First-principles data

r2SCAN meta-GGA gives cubic indium phosphide (InP) (F-43m) (in tension along [110], other stresses relaxed) a strain energy (at 26.2% tensile strain) of 297.0 meV/atom and a strain energy (at 27.5% tensile strain) of 314.6 meV/atom.
RPBE predicts that Os grown pseudomorphically on Cu(111) (remark: the same calculation in r2SCAN+rVV10 missed its lab check on wetting) has an energy per atom to add monolayer 1 from the unstrained bulk metal (negative if it wets) of 1.00 eV, an energy per atom to add monolayer 2 from the unstrained bulk metal of 0.33 eV, an energy per atom to add monolayer 3 from the unstrained bulk metal of 0.35 eV, a change in surface energy from the first monolayer, against the bulk metal of 2.75 J/m², a binding energy per atom of the first monolayer against free atoms (positive if bound) of 6.59 eV and an energy per atom to bury the first monolayer under the substrate's top layer of -0.04 eV.
r2SCAN meta-GGA gives Cl at the coherent interface of Ir(111) with Ru(0001) (one solute atom per 0.77 nm², matched at 1:1 surface cells, rotated by 0°, Ru strained by 0.5% and 0.5%) (remark: not checked against measurements; an idealized interface, with no sites tried inside the Ru; the conductor would break within itself first) a free-surface segregation energy from a substitutional site in bulk Ir (negative if bound) (solute on the Ir fracture surface) of -6.26 eV.
r2SCAN+rVV10 gives Bi adatom on free-standing DV-graphene with 4 rim C atoms exchanged for O (at the transition state for passing through) a distance from the sheet's mid-plane of 0.05 Å, a Bader charge of Bi of 1.29 e, a Hirshfeld moment of Bi of 0.40 μB, a net spin moment of 1 μB, a shortest Bi-C distance of 2.15 Å and a shortest Bi-O distance of 2.19 Å.
ωB97M(2)//PBE0-D3(BJ) predicts that the gas-phase reaction HfCl3(NSi2H6) → HfCl3 + NSi2H6 (NSi2H6: disilylamido) (remark: not checked against measurements) has a bond dissociation enthalpy at 298 K of 489.5 kJ/mol.
scalar-relativistic CCSD(T) predicts that an isolated pair of neutral He and Sn atoms (lowest electronic state found, relative to the separate atoms) (remark: not checked against measurements) has an interaction energy (0.35 Å apart) of 604.3 eV, an interaction energy (0.4 Å apart) of 427.4 eV, an interaction energy (0.45 Å apart) of 310.9 eV, an interaction energy (0.5 Å apart) of 232.3 eV, an interaction energy (0.6 Å apart) of 138.8 eV and an interaction energy (0.7 Å apart) of 87.44 eV.
r2SCAN+rVV10 with HSE06 band edges predicts that Se-site P (P_Se) in orthorhombic GeAsSe (Pnna) (in the growth that favours it most, with chemical potentials relative to the elements of 0 eV for P and -0.5 eV for Se) (remark: not checked against measurements) has a formation energy with Fermi level at valence band top (charge +1) of 0.50 eV, a formation energy with Fermi level at valence band top (charge 0) of 1.09 eV, a formation energy with Fermi level at valence band top (charge -1) of 2.16 eV and a formation energy with Fermi level in mid gap of 1.03 eV.
PBEsol on r2SCAN+rVV10 geometries predicts that anatase TiO2 with 2 Al for Ti and 1 O vacancy in 8 formula units (one quasi-random cell, stress-free, space group P-1, the ideal anatase cell's axes a ≤ b) (remark: not checked against measurements; the anatase cell is partly reconstructed) has a mean Born effective charge of Ti along a of 5.11 e, a mean Born effective charge of Ti along b of 5.15 e, a mean Born effective charge of Ti along c of 4.96 e, a mean Born effective charge of Al along a of 3.39 e, a mean Born effective charge of Al along b of 2.79 e and a mean Born effective charge of Al along c of 3.63 e.
HSE06 hybrid DFT gives Mn on C's site in 4H-SiC (on the 2a site with 4 Si neighbours at a mean 1.89 Å, with the pure elements as reservoirs) (remark: a hybrid suits this metal reservoir poorly; not checked against measurements) a formation energy with Fermi level in mid gap of 5.87 eV, a most stable charge with Fermi level in mid gap of 1 e, a formation energy with Fermi level at valence band top (charge +2) of 2.82 eV, a formation energy with Fermi level at valence band top (charge +1) of 4.30 eV, a formation energy with Fermi level at valence band top (charge 0) of 6.38 eV and a formation energy with Fermi level at valence band top (charge -1) of 9.11 eV.
B3LYP-D4/C-PCM predicts that the first saddle point on the reaction path for Si–O bond breaking by water with H3PO4 assistance in the water-solvated SiO2 model cluster Si(OSiH3)(OH)2-OSiH3 (3 further explicit waters, etchant at 1 mol/L, associative path; at this point: Si-O forms and H transfer) has a Si-O distance (bond to the leaving group) of 1.723 Å, a magnitude of the imaginary frequency of 494 cm-1, a Si-O distance (forming bond) of 2.038 Å and an angle between the forming bond and the bond to the leaving group of 180 degrees.
rev-vdW-DF2//r2SCAN+rVV10 gives the reaction RuO4 → RuO3* + O* on Mo(110), with half a layer of O in threefold hollows (2×1) (1.12 nm² cell) (remark: not checked against measurements; other bonds change too) a reaction energy (from the separated reactants to the adsorbed products) of -6.06 eV.
RPBE predicts that substitutional Rh (Rh_Cu) in cubic copper (Cu) (Fm-3m) (remark: the same calculation in PBEsol missed its lab check) has an isotropic principal value of the elastic dipole (positive if it expands the crystal) of 2.0 eV.
r2SCAN+rVV10 gives polar orthorhombic (Pca21) HfO2 with Sc on 6.25% of the cation sites and compensating vacancies on 1.56% of the O sites ((001) film at +3% biaxial strain, one quasi-random Hf30Sc2O63 cell) a mean Born effective charge of Sc of 3.89 e, a mean Born effective charge of Hf of 5.17 e and a mean Born effective charge of O of -2.58 e.
optB88-vdW//PBE0-D3(BJ) predicts that the gas-phase reaction Ru(acac)3 → Ru(CH3C(O)CHCO)(acac)2 + CH3 (acac: acetylacetonate) (remark: not checked against measurements) has a reaction enthalpy at 298 K of 235.0 kJ/mol.
transition-state theory on rev-vdW-DF2//r2SCAN+rVV10 gives HfCl4 adsorbed on a full inhibitor layer of benzotriazole (bound by benzotriazole + OH* → C6H4N3* + H2O; 2.1 per nm²) on non-crystalline SiO2 with 4.1 surface OH groups per square nanometer (1.45 nm² cell) (remark: not checked against measurements; one patch of a glass that a learned potential made; the slab has a lower form; with estimated vibrations) a Arrhenius activation energy of molecular desorption (250 °C) of 0.92 eV, a log10 of the rate constant of molecular desorption in s⁻¹ (150 °C) of 6.4, a log10 of the rate constant of molecular desorption in s⁻¹ (250 °C) of 8.5 and a log10 of the rate constant of molecular desorption in s⁻¹ (350 °C) of 9.9.
HSE06+rVV10 on r2SCAN+rVV10 geometries predicts that Ta adatom on free-standing O-doped 1H-MoS2 monolayer (one upper-face S replaced by O) (where it lands from above, in a periodic sheet of 81 atoms) has a highest filled level relative to the vacuum (on the atom's side) of -4.91 eV and a lowest empty level relative to the vacuum (on the atom's side) of -4.16 eV.
r2SCAN meta-GGA gives polar orthorhombic (Pca21) HfO2 with Ba on 3.12% of the cation sites and compensating vacancies on 1.56% of the O sites ((111) film at -3% biaxial strain, one quasi-random Hf31BaO63 cell, uniform polarization reversal with oxygen crossing the cation planes, through Pbcm) (remark: not checked against measurements) a switching barrier of 136.0 meV per formula unit, an energy of the reversed state relative to the start, with the dopants left in place of -8.8 meV per formula unit and a spontaneous polarization (half the charge switched along c) of 63.4 μC/cm².
ωB97X-D3(BJ) predicts that gaseous ZnEt2(PMe3) (name: diethyl(trimethylphosphine)zinc) has a Zn-C distance (center to ligand) of 1.993 Å, a Zn-P distance of 2.597 Å, a C-Zn-C angle of 153 degrees, a smallest C-Zn-P angle of 99 degrees and a largest C-Zn-P angle of 108 degrees.
RPBE//r2SCAN+rVV10 predicts that the reaction GaCl3(g) → GaCl2* + Cl* (dissociative adsorption) at the two atoms of one dimer (bare Si and bare Si) on H-terminated Si(001)-(2×1) except at the reaction site (2.36 nm² cell) (remark: not checked against measurements) has a reaction energy (from the separated reactants to the product) of -2.00 eV.
HSE06 on r2SCAN geometries predicts that an O atom (bonded to 3 Ga; 3.89 Å from the defect) at interstitial H (charge +1; as a hydroxyl; nearest metals Zn at 2.4 Å, Zn at 2.5 Å, Zn at 2.7 Å, Ga at 3.1 Å and Ga at 3.1 Å) in a-InGaZnO (In:Ga:Zn = 1:2:1) (remark: such values missed their lab check; a learned potential made the glass) has a quadrupole coupling C_Q of ¹⁷O of 6.11 MHz.
transition-state theory on r2SCAN+rVV10 predicts that tricarbonyl(trimethylenemethane)ruthenium adsorbed on a full inhibitor layer of ethanethiol (bound by EtSH → C2H5S* + ½ H2; 5.0 per nm²), less one molecule per cell, on pristine (100) surface of TiN (1.78 nm² cell) (remark: not checked against measurements; with estimated vibrations) has a Arrhenius activation energy of molecular desorption (250 °C) of 1.07 eV, a log10 of the prefactor of molecular desorption in s⁻¹ (250 °C) of 19.3, a log10 of the rate constant of molecular desorption in s⁻¹ (150 °C) of 6.6, a log10 of the rate constant of molecular desorption in s⁻¹ (250 °C) of 9.0 and a log10 of the rate constant of molecular desorption in s⁻¹ (350 °C) of 10.7.
ωB97M-V/SMD//B3LYP-D4 with no outer waters gives [SiO(C6H4O2)(OH)2]²⁻(aq) + C6H6O2(aq) ⇌ [Si(C6H4O2)2(OH)2]²⁻(aq) + H2O (ligand, in any protonation state: catecholate) (remark: not checked against measurements, and ωB97M-V/SMD's mean absolute error on binding constants is 8.1 log units) a log10 of the equilibrium constant at 25 °C of 11.5 and a standard Gibbs energy of reaction at 25 °C of -65.4 kJ/mol.
r2SCAN+rVV10 predicts that one Y atom on free-standing pristine monolayer 1H-MoTe2 (at the transition state for passing through) has a distance from the sheet's mid-plane of 2.73 Å, a Bader charge of Y of 1.63 e, a Hirshfeld moment of Y of 0.09 μB, a net spin moment of 1 μB, a shortest Y-Te distance of 2.79 Å and a shortest Y-Mo distance of 3.20 Å.
DD-PBE0 gives a molecule of H2 occupying an interstice in an amorphous oxide of In and Ga in the atomic ratio 1:1 (mean over sites beside voids) (remark: a learned potential made the glass; not checked against measurements) a lowest single-hop barrier (charge 0, from H2 to one H on metal and a hydroxyl) of 0.54 eV and a lowest single-hop barrier (charge 0, H2 moves to another place) of 0.93 eV.
rev-vdW-DF2 gives cyclo[C(CH2CH3)(SiCl3)CHCHCHCH] adsorbed on Ni/Si-terminated NiSi(010) (axes b < a < c) (remark: this method missed its lab check) an adsorption energy (negative if bound) of -2.14 eV and a formation energy (against CH4(g), SiH4(g), HCl(g) and H2(g)) of 2.51 eV.
r2SCAN meta-GGA predicts that an In atom (neighbours O at 2.09, 2.09, 2.11, 2.23, 2.29 and 2.59 Å; nearest metal Zn at 2.89 Å; 4.53 Å from the defect) at interstitial H (charge 0; as H on metal; nearest metals Zn at 1.8 Å, Zn at 1.8 Å, Zn at 2.9 Å, Zn at 3.1 Å and In at 3.6 Å) in indium zinc oxide (amorphous, 1 In per 1 Zn) (remark: a learned potential made the glass; this form is never the stable one in HSE06) has a net s spin on the atom (in its PAW sphere) of -0.001 electrons, a net p spin on the atom (in its PAW sphere) of 0.000 electrons and a net d spin on the atom (in its PAW sphere) of 0.001 electrons.
optB88-vdW//rev-vdW-DF2 predicts that C2H6(ads) → C2H5(ads) + H(ads) on Si-terminated tetragonal WSi2(112) (remark: the same calculation in rev-vdW-DF2 missed its lab check) has an activation barrier from the adsorbed reactant of 1.42 eV and an energy of the transition state relative to the gas-phase reactant of 1.13 eV.
RPBE on rescaled PBEsol geometries predicts that adsorbed atomic S on the (111) surface of cubic silver (Ag) (Fm-3m) (unreconstructed, with the A step (close-packed, with a square microfacet), on the vicinal (557) surface with terraces 14.1 Å wide, one S per 8.6 Å of step, with S at the step, bonded to 2 Ag of the step's edge and 2 Ag of the step's foot) (remark: not checked against measurements; sensitive to the k-mesh) has an energy relative to its best terrace site of -0.16 eV.
HSE06 on r2SCAN+rVV10 geometries predicts that In-Nb co-doped m-ZrO2 (P21/c), 6.25 cat% In and 6.25 cat% Nb (stress-free, one quasi-random Zr28In2Nb2O64 cell) (remark: not checked against measurements) has an energy relative to the polar Pca21 phase of -53.9 meV per formula unit.
HSE06-D3(BJ)//r2SCAN+rVV10 predicts that the etch step *Ti + *OH + HBr(g) → *Ti-Br + H2O(g) (HBr turning OH into H2O; once the site has reacted with 1 HBr) on bare anatase TiO2(101) (1.16 nm² cell) has a calculated gap of the thin slab with its surface states (before the step) of 2.87 eV, a highest occupied level of the slab (before the step, relative to vacuum) of -7.79 eV, a lowest unoccupied level of the slab (before the step, relative to vacuum) of -4.92 eV, a calculated gap of the thin slab with its surface states (at the transition state) of 2.88 eV, a calculated gap of the thin slab with its surface states (after the step, with any gaseous product gone) of 2.71 eV and a highest occupied level of the slab (after the step, with any gaseous product gone, relative to vacuum) of -7.77 eV.
r2SCAN meta-GGA predicts that an In atom (bonded to 5 O; 3.98 Å from the defect) at an O vacancy (charge +2; the missing O was bonded to 4 Zn; nearest metals Zn at 2.2 Å, Zn at 2.3 Å, Zn at 2.5 Å, Zn at 2.6 Å and Zn at 2.7 Å) in a-InGaZnO (In:Ga:Zn = 1:3:6) (remark: such values missed their lab check, which had only other elements; a learned potential made the glass) has a quadrupole coupling C_Q of ¹¹⁵In of -267 MHz and a field-gradient asymmetry η of 0.68.
r2SCAN on r2SCAN+rVV10 geometries gives the reaction Si-H + HF → Si-F + H2 of one molecule with one Si-H bond in a-SiC:H with 42 at.% H (modeled as Si40C44H60) (at one 1.49 Å bond picked for a low transition state, with the attacked Si bonded to H at 1.49, C at 1.86, C at 1.90 and C at 1.92 Å, and the leaving H to 1 Si) (remark: not checked against measurements; the glass is a bond-switching model) an energy of the molecule beside the bond before it reacts (relative to the free gas and the empty glass) of -0.28 eV.